Simulation summary

Compound  Symmetry  Theory  Formation energy from the elements [eV atom⁻¹]
SrNi3Rh4O12  Im-3  r2SCAN+U  -1.2